{"formula": "Dy₂O₂(CN₂)", "sg": "P3̄m1", "case": "evaluated at temperature T = 600 K", "xc": "r2SCAN", "frequency below which heat is carried (50%) [cm-1]": 77, "frequency below which heat is carried (90%) [cm-1]": 171}
{"formula": "Ba₂MgAsP", "sg": "Cmc2₁", "xc": "r²SCAN+rVV10 and r²SCAN", "largest longitudinal e [C/m²]": 0.45, "largest longitudinal d [pC/N]": 15.8, "largest shear d [pC/N]": 25.5, "size of hydrostatic d [pC/N]": 1.2, "largest longitudinal g [mV m/N]": 106, "largest thickness coupling k2 [%]": 2.5}